{"formula": "monoclinic Sc8SbTe3", "sg": "#6", "xc": "r2SCAN", "average partial charge on scandium by Bader partitioning [e]": 0.99, "average partial charge on antimony by Bader partitioning [e]": -2.28, "average partial charge on tellurium by Bader partitioning [e]": -1.73}
{"formula": "MgCu3Ga3", "sg": "R-3", "xc": "r2SCAN", "average partial charge on magnesium by Bader partitioning [e]": 1.58, "average partial charge on copper by Bader partitioning [e]": -0.51, "average partial charge on gallium by Bader partitioning [e]": -0.02}
{"formula": "tetragonal ordered CaGa2.5Al1.5", "sg": "#115", "xc": "r2SCAN", "average partial charge on calcium by Bader partitioning [e]": 1.40, "average partial charge on gallium by Bader partitioning [e]": -0.72, "average partial charge on aluminum by Bader partitioning [e]": 0.27}
{"formula": "monoclinic Ru2GeP", "sg": "#14", "xc": "r2SCAN", "average partial charge on ruthenium by Bader partitioning [e]": -0.05, "average partial charge on germanium by Bader partitioning [e]": 0.29, "average partial charge on phosphorus by Bader partitioning [e]": -0.18}